When Tb3Au3Sb4 (I-43d, #220) is calculated with DFT-HSE06 (remark: 4f levels left out), the calculated E_g is 0.94 eV.
When Sc4ZrIn3 (I4/mmm, #139) is calculated with DFT-r2SCAN, the average Bader volume of Sc is 13.9 Å^3, the average Bader volume of Zr is 28.3 Å^3 and the average Bader volume of In is 32.0 Å^3.
When Cs3PaSe8 (I-42m) is calculated with r2SCAN+rVV10, the energy separation between the two highest valence bands is 0.30 eV.
When Ag3GaAl3 (P6_3/m, #176) is calculated with DFT-r2SCAN, the spectral extent of optical hyperbolicity is 0.00 eV and the average interband contribution to Im(ε) in the 800–2500 nm range is 88.
We ran r2SCAN+rVV10 shifted to the HSE06 gap on C18H34CoN4O14 (P-1) and found that its long-wavelength refractive index is 1.60, its optical dielectric constant is 2.54, its refractive index n (λ = 589 nm) is 1.61, its Δn(λ → ∞) is 0.244, its birefringence (λ = 589 nm) is 0.263 and its Abbe's number is 45.
When Ni6Pt (C2/m, #12) is calculated with DFT-r2SCAN, the net magnetization is 0.70 μB per atom.
We ran r2SCAN+rVV10 on C18H48Ge4Si (R3, #146) and found that its m_e* in the ab plane is 0.78 mₑ and its m_e*[001] is 1.4 mₑ.
When Y6Cu2S (P2_1/c, #14) is calculated with DFT-r2SCAN, the calculated E_g is 0.00 eV.